DFT results

Si (Fd-3m) with Zn on 3.12% of the Si sites (1.5×10²¹ cm⁻³), periodic array of neutral dopants, at the undoped r2SCAN lattice, no spin-orbit coupling; r2SCAN meta-GGA (remark: not checked against measurements; the band is ill-defined at some k-points; the mass is rough, as the band is strongly mixed); band velocity at the Fermi surface normalized to the undoped band's (corrected for the dopant array's band folding): 0.94
MgZnO2 (Pmc21) with Sb on 3.12% of the Mg sites (6.6×10²⁰ cm⁻³), ordered alloy, periodic array of neutral dopants, at the undoped r2SCAN lattice, no spin-orbit coupling; LAK on r2SCAN geometries (remark: not checked against measurements); band velocity at the Fermi surface normalized to the undoped band's (corrected for the dopant array's band folding): 0.85; retained spectral weight (unfolded band, Fermi surface): 82 %; Sb contribution to the band at the Fermi level: 6.7 %; projected weight of the undoped band on the atom to be replaced, at the Fermi surface: 0.3 %
hexagonal SiC (4H, P6₃mc) containing 7.6×10²⁰ Cd atoms/cm³ in place of 1.56% of the C atoms, ordered neutral h-site dopants, 4 Si neighbors, undoped-host lattice (r2SCAN), site sym. 3m, w/o SOC; HSE06 on r2SCAN geometries (remark: not checked against measurements); v/v_0 of the valence band, unfolded, at the energy one hole per dopant would reach: 0.92; spectral weight retained by the unfolded valence band at the level one hole per dopant would reach: 86 %; Cd orbital weight in the valence band at E_F for one hole per dopant: 0.3 %; undoped valence-band weight on the to-be-substituted atom at E_F for a hole density equal to the dopant density: 1.2 %
heavily doped InP (F-43m) with 1.56% substitution of In by Sc ([Sc] = 3.1×10²⁰ cm⁻³), non-SOC calculation, ordered array of charge-neutral dopants, undoped r2SCAN+rVV10 cell parameters; r2SCAN meta-GGA (remark: not checked against measurements); CB group velocity divided by that of the pristine host, corrected for supercell folding and taken at the level one electron per impurity atom would reach: 0.88; spectral weight retained by the unfolded CB at the energy that one electron per dopant would fill it to: 89 %; Sc character of the CB (at E_F for 1 e⁻ per dopant): 5.4 %; projected weight of the undoped conduction band on the atom to be replaced, at the level one electron per dopant would reach: 0.9 %
rutile GeO2:Ti (P42/mnm) with Ti_Ge on 4.17% of Ge sites, 1.5×10²¹ cm⁻³, periodic dopants in charge state q = 0, undoped lattice parameters from r2SCAN, w/o SOC; r2SCAN meta-GGA (remark: not checked against measurements); CB group velocity divided by that of the pristine host, corrected for supercell folding and taken at the level one electron per impurity atom would reach: 0.95; spectral weight retained by the unfolded CB at the energy that one electron per dopant would fill it to: 94 %; Ti character of the CB (at E_F for 1 e⁻ per dopant): 1.2 %; projected weight of the undoped conduction band on the atom to be replaced, at the level one electron per dopant would reach: 2.3 %
α-Ga2O3 (R-3c) containing 1.3×10²¹ cm⁻³ substitutional H on O sites (2.08% site fraction), periodic dopants in charge state q = 0, undoped lattice parameters from r2SCAN, w/o SOC; LAK on r2SCAN geometries (remark: not checked against measurements; the mass is rough, as the band is strongly mixed); band velocity at the Fermi surface normalized to the undoped band's (corrected for the dopant array's band folding): 0.65
Br-doped In2O3 (Ia-3, 4.8×10²⁰ cm⁻³, 1.04% of O sites substituted), periodic dopants in charge state q = 0, undoped lattice parameters from r2SCAN, w/o SOC; r2SCAN meta-GGA (remark: not checked against measurements); band velocity at the Fermi surface normalized to the undoped band's (corrected for the dopant array's band folding): 1; retained spectral weight (unfolded band, Fermi surface): 99 %; Br contribution to the band at the Fermi level: 0.5 %; projected weight of the undoped band on the atom to be replaced, at the Fermi surface: 0.4 %
cubic SrTiO3 (Pm-3m) with Ta on 12.5% of the Ti sites (2.1×10²¹ cm⁻³), periodic array of neutral dopants, at the undoped r2SCAN lattice, no spin-orbit coupling; LAK on r2SCAN geometries (remark: not checked against measurements; forms that distort the whole host were lower); band velocity at the Fermi surface normalized to the undoped band's (corrected for the dopant array's band folding): 1.04; retained spectral weight (unfolded band, Fermi surface): 99 %; Ta contribution to the band at the Fermi level: 6.3 %; projected weight of the undoped band on the atom to be replaced, at the Fermi surface: 12 %